Calculated properties

Q: What does r²SCAN give for a Ga atom (bonded to 4 O; 3.06 Å from the defect) at an O vacancy holding two H (charge 0; as two H on metals; the missing O was bonded to 1 In and 2 Ga; nearest metals Ga at 2.0 Å, Ga at 2.2 Å, In at 2.3 Å, Ga at 2.8 Å and Ga at 3.5 Å) in amorphous In-Ga oxide (In:Ga = 1:2) (remark: such values missed their lab check; a learned potential made the glass)?
A: The ⁷¹Ga quadrupolar coupling constant C_Q is 20.4 MHz and the electric field gradient asymmetry parameter is 0.26.

Task: estimate the LAK on r2SCAN geometries result for a Ga atom (bonded to 4 O; to 5 O without the defect; 3.68 Å from the defect) at an O vacancy (charge 0; the missing O was bonded to 1 In, 1 Ga and 1 Zn; nearest metals Zn at 1.6 Å, Ga at 1.6 Å, In at 2.2 Å, Ga at 3.2 Å and Ga at 3.7 Å) in a-In–Ga–Zn–O with cation ratio In:Ga:Zn = 3:2:1 (remark: such values missed their lab check; a learned potential made the glass; the sign means little, as η is near 1).
Answer: ⁷¹Ga quadrupolar coupling constant C_Q 23.5 MHz

Task: estimate the r²SCAN result for a Ga atom (bonded to 5 O; 3.47 Å from the defect) at an O vacancy holding two H (charge +2; as one H on metal and a hydroxyl; the missing O was bonded to 3 Ga; nearest metals Ga at 1.8 Å, Ga at 2.0 Å, Ga at 2.2 Å, Ga at 3.1 Å and Zn at 3.6 Å) in amorphous Ga-Zn oxide (Ga:Zn = 5:1) (remark: such values missed their lab check; a learned potential made the glass; the sign means little, as η is near 1).
Answer: ⁷¹Ga quadrupolar coupling constant C_Q 9.2 MHz and electric field gradient asymmetry parameter 0.98

Q: What does r²SCAN give for a Ga atom (bonded to 4 O; 2.75 Å from the defect) at interstitial H (charge -1; as H on metal; nearest metals Zn at 1.6 Å, Ga at 1.8 Å, Ga at 2.4 Å, Ga at 2.8 Å and Ga at 2.9 Å) in a-In–Ga–Zn–O with cation ratio In:Ga:Zn = 1:4:1 (remark: such values missed their lab check; a learned potential made the glass; usually not the lowest form at this charge; includes a lasting rearrangement of the glass)?
A: The ⁷¹Ga quadrupolar coupling constant C_Q is 22.9 MHz and the electric field gradient asymmetry parameter is 0.68.

Task: estimate the LAK on r2SCAN geometries result for a Ga atom (bonded to 4 O; 3.06 Å from the defect) at interstitial H (charge -1; as H on metal; nearest metals Zn at 1.7 Å, Zn at 1.8 Å, Ga at 3.0 Å, Ga at 3.1 Å and Ga at 3.1 Å) in a-Ga-Zn-O (cation ratio Ga:Zn = 1:1) (remark: such values missed their lab check; a learned potential made the glass; usually not the lowest form at this charge).
Answer: ⁷¹Ga quadrupolar coupling constant C_Q -17.2 MHz

Q: What does LAK on r2SCAN geometries give for a Ga atom (bonded to 5 O at 1.86 to 2.01 Å) in a-Ga-Zn-O (cation ratio Ga:Zn = 1:5) (defect-free, quenched sample 6) (remark: such values missed their lab check; a learned potential made the glass)?
A: The ⁷¹Ga quadrupolar coupling constant C_Q is 3.8 MHz.

Task: estimate the LAK on r2SCAN geometries result for a Ga atom (with a share of the trapped electrons; neighbours O at 1.89, 1.91 and 1.92 Å; nearest metal Ga at 2.44 Å; 4.76 Å from the defect) at interstitial H (charge -1; as a hydroxyl; nearest metals Ga at 2.2 Å, In at 2.6 Å, Ga at 2.8 Å, Ga at 2.8 Å and Ga at 3.1 Å) in a-In-Ga-O (cation ratio In:Ga = 1:5) (remark: such values missed their lab check; a learned potential made the glass; metals trap two of the electrons, and in HSE06 such forms are almost never as stable as charge +1; includes a lasting rearrangement of the glass).
Answer: ⁷¹Ga quadrupolar coupling constant C_Q -30.6 MHz and electric field gradient asymmetry parameter 0.16

Q: What does LAK on r2SCAN geometries give for a Ga atom (with a share of the trapped electrons; neighbours O at 1.85, 1.85 and 1.94 Å; nearest metal In at 2.70 Å; 1.68 Å from the defect) at an O vacancy with one H 2.5 Å away (charge -1; as H on metal; the missing O was bonded to 2 In, 1 Ga and 1 Zn; the metals nearest to the vacant site are In at 1.6 Å, Ga at 1.7 Å, Zn at 2.3 Å, In at 2.6 Å and In at 3.5 Å) in a-In–Ga–Zn–O with cation ratio In:Ga:Zn = 2:3:1 (remark: such values missed their lab check; a learned potential made the glass; metals trap two of the electrons, and in HSE06 such forms are almost never as stable as charge +1)?
A: The ⁷¹Ga quadrupolar coupling constant C_Q is 14.0 MHz and the electric field gradient asymmetry parameter is 0.29.

Q: What does LAK on r2SCAN geometries give for a Ga atom (bonded to 4 O at 1.88 to 1.94 Å) in amorphous Ga-Zn oxide (Ga:Zn = 2:1) (defect-free, quenched sample 3) (remark: such values missed their lab check; a learned potential made the glass)?
A: The ⁷¹Ga quadrupolar coupling constant C_Q is 21.3 MHz.

Task: estimate the LAK on r2SCAN geometries result for a Ga atom (bonded to 5 O at 1.91 to 1.99 Å) in amorphous Ga2O3 (defect-free, quenched sample 8) (remark: such values missed their lab check; a learned potential made the glass).
Answer: ⁷¹Ga quadrupolar coupling constant C_Q 25.8 MHz

Q: What does r²SCAN give for a Ga atom (bonded to 4 O; 2.80 Å from the defect) at interstitial H (charge -1; as a hydroxyl; nearest metals Zn at 2.4 Å, Ga at 2.4 Å, Ga at 2.6 Å, Ga at 2.8 Å and Zn at 3.1 Å) in a-In–Ga–Zn–O with cation ratio In:Ga:Zn = 1:3:6 (remark: such values missed their lab check; a learned potential made the glass; metals trap two of the electrons, and in HSE06 such forms are almost never as stable as charge +1)?
A: The ⁷¹Ga quadrupolar coupling constant C_Q is -18.5 MHz and the electric field gradient asymmetry parameter is 0.35.

Q: What does LAK on r2SCAN geometries give for a Ga atom (bonded to 4 O; 3.85 Å from the defect) at an O vacancy (charge 0; the missing O was bonded to 2 Ga and 1 Zn; nearest metals Zn at 1.5 Å, Ga at 1.9 Å, Ga at 2.4 Å, Ga at 2.9 Å and Zn at 3.2 Å) in a-Ga-Zn-O (cation ratio Ga:Zn = 1:2) (remark: such values missed their lab check; a learned potential made the glass; includes a lasting rearrangement of the glass)?
A: The ⁷¹Ga quadrupolar coupling constant C_Q is 23.1 MHz.

Q: What does LAK on r2SCAN geometries give for a Ga atom (bonded to 5 O; 3.81 Å from the defect) at an O vacancy (charge 0; the missing O was bonded to 3 Ga; nearest metals Ga at 1.4 Å, Ga at 1.9 Å, Ga at 2.3 Å, In at 3.4 Å and Ga at 3.7 Å) in amorphous In-Ga oxide (In:Ga = 1:1) (remark: such values missed their lab check; a learned potential made the glass)?
A: The ⁷¹Ga quadrupolar coupling constant C_Q is 9.1 MHz.

Q: What does LAK on r2SCAN geometries give for a Ga atom (bonded to 5 O; 2.70 Å from the defect) at interstitial H (charge -1; as H on metal; nearest metals In at 1.8 Å, Ga at 1.9 Å, Ga at 2.7 Å, Ga at 3.2 Å and In at 3.2 Å) in a-In–Ga–Zn–O with cation ratio In:Ga:Zn = 2:1:1 (remark: such values missed their lab check; a learned potential made the glass; the structure isn't a minimum in HSE06; usually not the lowest form at this charge; includes a lasting rearrangement of the glass)?
A: The ⁷¹Ga quadrupolar coupling constant C_Q is 20.7 MHz.

Q: What does HSE06 on r2SCAN geometries give for a Ga atom (bonded to 4 O; 3.05 Å from the defect) at an O vacancy holding one H (charge +1; as H on metal; the missing O was bonded to 1 In and 2 Ga; nearest metals Ga at 1.8 Å, In at 2.3 Å, Zn at 2.8 Å, Zn at 2.8 Å and Zn at 3.1 Å) in amorphous In-Ga-Zn oxide (In:Ga:Zn = 1:2:1) (remark: such values missed their lab check; a learned potential made the glass)?
A: The ⁷¹Ga quadrupolar coupling constant C_Q is 8.4 MHz.

Task: estimate the LAK on r2SCAN geometries result for a Ga atom (neighbours O at 1.87, 1.91, 1.92, 1.92 and 2.17 Å; nearest metal Ga at 2.94 Å; 3.84 Å from the defect) at interstitial H (charge +1; as a hydroxyl; nearest metals In at 2.3 Å, In at 2.6 Å, In at 2.7 Å, In at 2.7 Å and Ga at 3.0 Å) in a-In-Ga-O (cation ratio In:Ga = 2:1) (remark: such values missed their lab check; a learned potential made the glass).
Answer: ⁷¹Ga quadrupolar coupling constant C_Q 21.9 MHz and electric field gradient asymmetry parameter 0.45